clean Mo(110), surface Mo atom (bonded to 10 Mo, and to C and W of the adsorbate; level with the adsorbate-free surface's top heavy atom) beside the adsorbed product of the step W(CO)6 → W(CO)5* + CO*, coverage 0.89 per nm² | r2SCAN+rVV10 (remark: the product may have lower forms) | shortest Mo–Mo bond length 2.61 Å | longest Mo–Mo bond 3.40 Å | molybdenum–carbon bond distance to the adsorbate 2.25 Å | molybdenum–tungsten bond distance to the adsorbate 2.74 Å